Calculated properties

With optB88-vdW, we obtain for a S_Br center in Ba3InSe4Br (space group Fmmm) (1-in-4 replacement) (remark: doubtful: it includes the strain energy of another functional's geometry) a substitution energy E_sub of 2.23 eV. With r2SCAN+rVV10, we obtain for a Cl_S center (site 2 of 5) in Hf2Sn2S5Se3 (space group Pm) (1-in-10 replacement) (remark: doubtful: it includes the strain energy of another functional's geometry) a substitution energy E_sub of -0.01 eV. Calculations on Se substituting for Te (site 2 of 2) in RbScTe2 (space group R3m) (1 in 14) with DFT (r2SCAN) yield a substitution energy E_sub of -0.60 eV. Calculations on Ir substituting for W in 2H-WS2 (space group P63/mmc) (1 in 8) with revTPSS (remark: doubtful: it includes the strain energy of another functional's geometry) yield a substitution energy E_sub of 4.03 eV. With PET-MAD-S 1.6 (machine-learned potential), we obtain for a Hf_Zr center in Zr2PdAl (space group P4/mmm) (1-in-16 replacement) (remark: doubtful: it relaxed to a cell whose proportions differ from the given one's by over 8%) a substitution energy E_sub of 0.14 eV. With DFT (r2SCAN), we obtain for Hf substituting for Y (15-fold site) in Y5As3 (space group P63/mcm) (1 in 20) a substitution energy E_sub of 1.28 eV. With AM05, we obtain for Nb substituting for Si in FeSi2 (space group P4/mmm) (1 in 16) (remark: doubtful: it includes the strain energy of another functional's geometry) a substitution energy E_sub of 1.46 eV. Calculations on an Al_Ga center in Ba2Mg2Ga (space group P-1) (1-in-6 replacement) with optB88-vdW (remark: doubtful: it includes the strain energy of another functional's geometry) yield a substitution energy E_sub of 0.35 eV. With DFT (PBEsol), we obtain for a Hf_Zr center in Rb2ZrCl2I4 (space group C2/m) (1-in-4 replacement) a substitution energy E_sub of 0.04 eV. With DFT (PBEsol), we obtain for a Si_Al center in YPt4Ga2Al (space group R-3m) (1-in-4 replacement) a substitution energy E_sub of 0.63 eV. Calculations on a Zn_In center (site 1 of 3) in Au4In7Bi (space group P-43m) (1-in-14 replacement) with PBEsol+SOC yield a substitution energy E_sub of 0.30 eV. Calculations on a Pt_Ag center in Au6Ag2Zn3 (space group C2/m) (1-in-6 replacement) with r2SCAN+SOC (remark: doubtful: it includes the strain energy of another functional's geometry) yield a substitution energy E_sub of -0.31 eV.